{"formula": "SiO2 on (110)-oriented Si", "case": "O atom (bonded to 1 P at 1.61 Å and 1 Si at 1.63 Å with an angle of 153°; bonded to the added P; 1.8 Å into the amorphous SiO2 from the interface) at a Si dangling bond (backed by two O and one Si) with P in place of the Si (charge 0; 1.5 Å into the amorphous SiO2 from the interface) in a stack", "xc": "HSE06 ΔSCF", "remark": "atoms' shifts narrowly missed their lab check; one small model of the interface", "oxygen 1s binding energy minus its average over the interior of the amorphous SiO2 lacking the defect [eV]": -0.59}
{"formula": "gaseous LaCl2(NiPr2)", "case": "name: dichloro(diisopropylamido)lanthanum", "xc": "ωB97M-V//ωB97X-D3(BJ)", "ΔE_relax (cation, neutral geometry → cation geometry) [eV]": -0.60, "energy change of the anion on relaxation from the neutral geometry [eV]": -0.41}
{"formula": "Si", "case": "In_Si-Au_Si pair, most stable configuration of each charge state", "xc": "r²SCAN", "remark": "the spin is unsure", "lowest principal elastic dipole moment at charge 0 (positive sign: defect expands the lattice) [eV]": 1.4, "median of the three elastic dipole tensor eigenvalues for the defect with charge 0 (positive when the crystal tends to expand) [eV]": 12.2, "elastic dipole tensor, max. principal value (q = 0, > 0 for expansion) [eV]": 12.2}
{"formula": "MgZn3Se4", "sg": "P-43m, no. 215", "case": "W_Zn, ordered phase of the alloy", "xc": "DD-RSH-CAM", "d_NN(W–Se) at q = -1 [Å]": 2.53, "W displacement from the ideal lattice site, charge state -1 [Å]": 0.44}
{"formula": "fluorinated wurtzite ZnO(10-10), with 11.9 F per nm²", "case": "band of the antisymmetric Zn-F stretch of F bonded to two Zn (mixed with the antisymmetric Zn-O stretch of O bonded to four Zn; antisymmetric Zn-F stretch of F bonded to three Zn; 9 modes per cell), 1.3 nm² per periodic cell", "xc": "rev-vdW-DF2", "remark": "such values missed their lab check in r2SCAN+rVV10", "intensity-weighted band centre (harmonic) [1/cm]": 397}
{"formula": "Zn2SnO4 (P4122) doped to 1.5×10²¹ cm⁻³ with Sb on the Zn sublattice (6.25% of sites)", "case": "charge-neutral periodic doping, site bonded to 4 oxygen atoms, cell fixed to the undoped r2SCAN lattice, dopant site symmetry 2, no spin-orbit interaction", "xc": "TASK on r²SCAN geometries", "remark": "the same calculation in HSE06 missed its lab check", "calculated doping-induced change in the separation of the host-like conduction and valence band edges [eV]": 0.451}
{"formula": "clean Ge(100)-p(2×2) surface with asymmetric dimers", "case": "C atom (bonded to H and 2 C, and to Ge of the surface) of intact adsorbed MgCp2, adsorbed at a surface density of 0.78 × 10¹⁴ per cm²", "xc": "r²SCAN on r²SCAN+rVV10 geometries", "remark": "partly dissociated, with a bond stretched by over 18%", "Bader atomic charge q(C) in the electronic ground state [e]": -0.24, "Bader charge on C in the core-hole state, including the charge of the hole [e]": -1.25, "gain in QTAIM electron population of the adsorbate due to the core hole (exaggerates the charge transfer)": 0.39}
{"formula": "amorphous In-Ga oxide (In:Ga = 1:5)", "case": "O atom (bonded to 1 In and 2 Ga; 2.86 Å from the defect) at an O vacancy holding one H (charge +1; as H on metal; the missing O was bonded to 1 In and 2 Ga; nearest metals Ga at 1.9 Å, Ga at 2.1 Å, In at 2.2 Å, Ga at 3.6 Å and Ga at 3.6 Å)", "xc": "r²SCAN", "remark": "such values missed their lab check; a learned potential made the glass", "C_Q (e²qQ/h) of ¹⁷O [MHz]": 4.62, "asymmetry parameter of the nuclear quadrupole interaction": 0.33}
{"formula": "gaseous NiI", "case": "name: nickel monoiodide", "xc": "binary-encounter-Bethe (BEB) theory on G0W0 levels//ωB97X-D3(BJ)", "remark": "not checked against measurements", "70 eV total electron ionisation (EI) cross-section [Å²]": 8.81, "100 eV total electron ionisation (EI) cross-section [Å²]": 8.76, "200 eV total electron ionisation (EI) cross-section [Å²]": 7.46, "500 eV total electron ionisation (EI) cross-section [Å²]": 4.81, "1000 eV total electron ionisation (EI) cross-section [Å²]": 3.06}
{"formula": "NiSi", "sg": "Pnma", "case": "I trapped at a vacancy of Ni, I next to 5 Ni and 4 Si, one Si atom moved from its own site to a site of Ni, including the vacancy's formation, I taken from HI with release of H2, removed Ni referred to the pure element", "xc": "r²SCAN", "remark": "not checked against measurements", "solution energy without ZPE correction [eV]": 6.84, "dissolution energy including zero-point vibrational energy [eV]": 6.86}
{"formula": "hydroxylated α-Al2O3(0001) termination with 15.3 μ-OH/nm²", "case": "surface O atom (bonded to H and 2 Al, and to Cu of the adsorbate; donating 2 H bonds to O; level with the adsorbate-free surface's top heavy atom) beside the adsorbed product of the step O-H* + [Cu(iPr-amd)]2 → O-Cu2(iPr-amd)* + HiPr-amd (iPr-amd = N,N'-diisopropylacetamidinato), adsorbed at a surface density of 0.73 × 10¹⁴ per cm²", "xc": "r²SCAN+rVV10", "remark": "the product may have lower forms", "bond distance R(O–H) [Å]": 0.98, "minimum O–Al bond length [Å]": 1.89, "maximum bond distance r_max(O–Al) [Å]": 1.99, "surface–adsorbate O–Cu bond length [Å]": 1.88, "H-to-acceptor separation in the shortest hydrogen bond donated to oxygen [Å]": 2.03}
{"formula": "fully oxygen-covered TiN(111), with the O adatoms extending the N sublattice and a third of them carrying H", "case": "surface Ti atom (bonded to 3 O and 3 N, and to C of the adsorbate; 0.9 Å below the adsorbate-free surface's top heavy atom) beside intact adsorbed CF2, adsorbed at a surface density of 1.08 × 10¹⁴ per cm²", "xc": "PBEsol ΔSCF on r²SCAN+rVV10 geometries", "remark": "its lab check passed, but had no case like this; an idealized termination; its calibration, in a metal, may not carry over; at best metastable, as a reacted form is lower", "Ti 2p3/2 core-level binding energy relative to E_F (calibrated against one experimental peak) [eV]": 454.96}
{"formula": "gas-phase dissociative electron attachment e⁻ + PhCF3 → C7H4F3⁻ (SMILES FC(F)(F)c1[c]cccc1) + H", "case": "parent molecule: trifluoromethylbenzene", "xc": "CCSD(T)//ωB97X-D3(BJ)", "remark": "not checked against measurements", "thermochemical reaction threshold ΔE(0 K) [eV]": 3.08}
{"formula": "near-interface V_Si for SiO2 on polar-face 4H-SiC (model 3)", "case": "3.2 Å inside 4H-SiC from interface 1, where its Si face (0001) meets SiO2, site bonded to 4 C", "xc": "HSE06", "remark": "one site in one model", "total spin moment in charge state -3 [μB]": 1, "d(C–C), shortest across the vacancy in the -3 charge state [Å]": 3.32, "max. Hirshfeld spin per atom (C, q = -3) [μB]": 0.53}
{"formula": "amorphous In-Ga-Zn oxide (In:Ga:Zn = 3:2:1)", "case": "O atom (bonded to 2 Ga and 2 Zn; 2.71 Å from the defect) at interstitial H (charge +1; as a hydroxyl; nearest metals Ga at 2.2 Å, Ga at 2.4 Å, Zn at 2.5 Å, In at 3.0 Å and In at 3.0 Å)", "xc": "r²SCAN", "remark": "not checked against measurements; a learned potential made the glass; without the cell's charged background, about 0.2 eV higher per unit of positive charge; with the core hole its sign may differ", "initial-state ΔBE(O 1s) vs. the O mean in the defect-free film [eV]": 0.07, "initial-state O 1s core-level shift (CLS) from the same atom's binding energy in the pristine structure [eV]": -0.04}
{"formula": "gaseous SnMe3(NCO)", "case": "name: (isocyanato)trimethyltin", "xc": "binary-encounter-Bethe (BEB) theory on G0W0 levels//ωB97X-D3(BJ)", "remark": "not checked against measurements", "Maxwellian-averaged ionization rate coefficient at an electron temperature of 2 eV [m³/s]": 3.3e-16, "Maxwellian-averaged ionization rate coefficient at an electron temperature of 3 eV [m³/s]": 3e-15, "Maxwellian-averaged ionization rate coefficient at an electron temperature of 5 eV [m³/s]": 2.1e-14, "Maxwellian-averaged ionization rate coefficient at an electron temperature of 10 eV [m³/s]": 1.2e-13}
{"formula": "cubic Y2O3", "sg": "Ia-3, no. 206", "case": "Ni_Y, at the Y site with 6 O neighbors (average distance 2.28 Å), spin moment 2 μB in the -1 charge state and 1 μB in the -2 charge state, with the -1 charge state in a metastable structure", "xc": "DD-r²SCAN", "remark": "one vibration describes it poorly; a real capture probably passes through an excited state; such barriers missed their lab check, and real ones can be far lower", "classical activation energy for electron capture at charge -1, from the CC diagram [eV]": 0.10}
{"formula": "reaction AlH3(N(CH3)3)* → AlH2(N(CH3)3)* + H* on Al-terminated Al3Ta(110) precovered with 17.2 Al per nm²", "case": "slab cell with a surface area of 1.4 nm²", "xc": "harmonic transition-state theory on r²SCAN+rVV10//rev-vdW-DF2", "remark": "the same calculation in rev-vdW-DF2 missed its lab check on clean surfaces' barriers; may be too fast, as any rise to the separated fragments isn't counted", "lg(k_fwd/s⁻¹) at 200 °C": 10.1, "lg(k_fwd/s⁻¹) at 300 °C": 10.7, "lg(k_fwd/s⁻¹) at 400 °C": 11.1, "log10 of the reactive sticking coefficient at 300 °C": 0.0}
{"formula": "Y/Cl co-substituted rutile TiO2 (1 Ti-site Y and 1 O-site Cl per 16 f.u.)", "case": "most stable ordering identified (Cm), optimized at zero stress, undistorted rutile axes labeled so that a ≤ b", "xc": "PBEsol on r²SCAN+rVV10 geometries", "remark": "this method missed its lab check; the rutile cell can't hold a distortion that may lower it", "optical relative permittivity parallel to a": 6.48, "ε^∞_bb": 6.48, "electronic (ion-clamped) permittivity along c": 7.79}
{"formula": "GaSb", "case": "Zn_i, defect conc. 1E20/cm³, charge 0", "xc": "r²SCAN + T-matrix and Boltzmann transport", "remark": "this method missed its lab check", "lattice thermal conductivity at 300 K with defect scattering from force-constant changes only (defect mass neglected) [W/(m K)]": 17.9}
{"formula": "amorphous InZnO_x (In/Zn = 2/1)", "case": "H atom (of a hydroxyl; nearest O at 0.970 and 2.15 Å; its O has In at 2.21 Å (which has 6 O), In at 2.27 Å (5 O)) at interstitial H (charge -1; as a hydroxyl; nearest metals Zn at 2.3 Å, In at 2.5 Å, In at 2.7 Å, In at 2.8 Å and In at 2.9 Å)", "xc": "LAK on r²SCAN geometries", "remark": "such values missed their lab check, which had only other elements; a learned potential made the glass; it may ionize in a larger cell; metals trap two of the electrons, and in HSE06 such forms are almost never as stable as charge +1", "²H quadrupolar coupling constant (C_Q) [MHz]": 0.278, "asymmetry parameter of the nuclear quadrupole interaction": 0.05}
{"formula": "cristobalite-like GeSe2", "sg": "I-42d, no. 122", "case": "Rh_Ge", "xc": "r²SCAN+rVV10 with HSE06 band edges", "remark": "a further charge may be stable", "highest stable charge state [e]": 1, "lowest stable defect charge state [e]": -3}
{"formula": "intermediate in the gas-phase exchange of ligands between IrF6 and Ga(CH3)3 to give Ir(CH3)F5 and Ga(CH3)2F", "case": "quartet state, no reacting bonds besides the old Ir-F and the new Ga-F", "xc": "r²SCAN-D4//ωB97X-D3(BJ)", "remark": "not checked against measurements; strong spin-orbit coupling is left out", "enthalpy relative to the separated reactants at 298 K [kJ mol⁻¹]": -134.2}
{"formula": "clean Cu(111)", "case": "band of the antisymmetric N-C stretch of CH3 bonded to N (mixed with the rock of CH3 bonded to N; the lower in wavenumber of 2 such; one mode per cell) at the reacting site after the step SiMe3(NMe2) → SiMe3* + NMe2*, 0.9 nm² per periodic cell", "xc": "r²SCAN+rVV10", "remark": "not checked against measurements; the product may have lower forms", "surface-normal component of the infrared intensity per cell [km/mol]": 0.0}
{"formula": "O transfer from adsorbed HCHO to the surface, leaving adsorbed CH2, on Ir(111) already bearing 1.9 MeCp ligands per square nanometer", "case": "slab cell with a surface area of 1.61 nm²", "xc": "harmonic transition-state theory on r²SCAN+rVV10//rev-vdW-DF2", "remark": "the same calculation in rev-vdW-DF2 missed its lab check on clean surfaces' barriers; any barrier to entering the layer is left out", "base-10 logarithm of the reaction probability per incident gas molecule at 300 °C, if not blocked by the layer": -2.7}
{"formula": "cuprite (Cu2O)", "case": "H_i-Zn_Cu pair, most stable configuration of each charge state", "xc": "HSE06", "remark": "the supercell may bias an open shell's anisotropy; not checked against measurements", "lowest principal elastic dipole moment at charge +1 and E_F = E_v (positive sign: defect expands the lattice) [eV]": 2.3, "P_2 (principal elastic dipole components ordered P_1 ≤ P_2 ≤ P_3, positive = expansive), q = +1, E_F = E_VBM [eV]": 3.7, "largest principal elastic dipole component, q = +1, Fermi level referenced to and set at the VBM (positive sign for lattice dilation) [eV]": 5.1}
{"formula": "O vacancy near the interface of SiO2 on Si0.5Ge0.5(001) at the in-plane lattice constant of Si", "case": "0.9 Å into the Si0.5Ge0.5 from interface 1, total charge 0, reaction: Si-Si + HF → Si-F + H-Si", "xc": "HSE06 + transition-state theory with a kT/h prefactor", "remark": "one path at one site in one model; the reactants have a lower arrangement; not checked against measurements", "log₁₀ of the forward reaction rate (s⁻¹) including zero-point energy at 125 °C": 4.0, "log₁₀ of the forward reaction rate (s⁻¹) including zero-point energy at 400 °C": 7.9}
{"formula": "t-ZrO2:Lu (P42/nmc) with 6.25% Lu on the cation sublattice and 1.56% charge-compensating V_O on the O sublattice", "case": "Zr30Lu2O63 SQS supercell, one configuration, matched to the polar phase's (111) plane at +2% biaxial strain, own lowest-energy orientation", "xc": "GGA-PBEsol", "remark": "the same calculation in r2SCAN+rVV10 missed its lab check; the tetragonal cell has distorted in this method", "energy above the polar Pca2_1 film [meV per formula unit]": -2.3}
{"formula": "MoBr4 adsorbed on Mo(110) already carrying 7.1 CH3 adsorbates per square nanometre", "case": "slab cell with a surface area of 1.12 nm²", "xc": "rev-vdW-DF2", "d_min(Mo_ads-Mo_surf) [Å]": 2.61, "minimum adsorbate–surface Br–Mo distance [Å]": 2.62, "longest Mo-Br bond length in the adsorbate [Å]": 2.66}
{"formula": "low-cristobalite SiO2(101) surface with 4.9 F per 100 Å²", "case": "etch step (*O)SiF3 + ClF3(g) → *OClF2 + SiF4(g) (ClF3 breaking the last Si-O back bond; once the site has reacted with 2 HF), A_cell = 1.63 nm²", "xc": "HSE06-D3(BJ)//r²SCAN+rVV10", "remark": "not checked against measurements; a better way to the gas may need less; other bonds change too", "desorption energy of the gas-phase product [eV]": 0.24}
{"formula": "amorphous InGaZnO_x (In/Ga/Zn molar ratio 1/1/4)", "case": "O atom (bonded to 2 In, 1 Ga and 1 Zn; 2.92 Å from the defect) at an O vacancy (charge 0; the missing O was bonded to 2 In and 2 Zn; nearest metals In at 1.5 Å, Zn at 1.8 Å, Zn at 2.2 Å, Ga at 3.0 Å and In at 3.1 Å)", "xc": "LAK on r²SCAN geometries", "remark": "such values missed their lab check; a learned potential made the glass", "C_Q (e²qQ/h) of ¹⁷O [MHz]": -1.67}
{"formula": "GaAs", "sg": "F-43m, no. 216", "case": "undissociated screw dislocation, Burgers vector 1/2⟨110⟩, line along ⟨110⟩, core structure: shuffle set, in the middle of a six-membered ring, dipole array with cores 20 Å apart", "xc": "HSE06 on r²SCAN geometries", "remark": "the same calculation in r2SCAN missed its lab check; the lowest core is split in two, so its energy depends on the cell", "core energy relative to the lowest-energy core structure in r2SCAN [eV/Å]": 0.083}